Computed values

Be4RbAs3 (P4/mmm, No. 123)
functional: AM05
electron effective mass: 0.38 m_0